With DFT-LDA, we obtain for the rutile polymorph of TiO2 ((100) film at +0.5% biaxial strain, space group Pnnm) (remark: not checked against measurements) a theoretical bandgap energy of 1.84 eV.
With harmonic transition-state theory on r²SCAN+rVV10//rev-vdW-DF2, we obtain for SiH2* ⟶ SiH* + H* at the Si-terminated (011) facet of IrSi (lattice constants b < a < c) (remark: the same calculation in rev-vdW-DF2 missed its lab check on barriers; no saddle, as the path falls straight to the products) a log10 of the forward rate constant in s⁻¹ at 200 °C of 9.2, a log10 of the forward rate constant in s⁻¹ at 300 °C of 9.8, a log10 of the forward rate constant in s⁻¹ at 400 °C of 10.2 and a log10 of the reverse rate constant in s⁻¹ at 300 °C, per site at unit coverages of 9.4.